First-principles data

TiTa₂W₂Mo₄ (C2/m)
functional: DFT-r2SCAN
bulk modulus: 244 GPa

Hf₂TaFe₅B₂ (P4/mbm)
functional: DFT-r2SCAN
mean Bader charge (Hf): 1.62 e
mean Bader charge (Ta): 0.89 e
mean Bader charge (Fe): -0.51 e
mean Bader charge (B): -0.78 e

Ag₂Au₄Sn₃ (C2/m)
functional: DFT-r2SCAN
colour CIELAB (L*): 85
colour CIELAB (a*): 3
colour CIELAB (b*): 3
colour CIELAB (C*): 4

ErCr₄Al₈ (I4/mmm)
functional: DFT-r2SCAN
remark: metallic, and in good metals electrons carry most of the heat
bulk over shear modulus: 1.14
longitudinal sound speed: 6.75 km/s
transverse sound speed: 4.29 km/s
mean sound speed: 4.72 km/s
Debye temperature: 557 K
minimum lattice thermal conductivity: 1.3 W/(m K)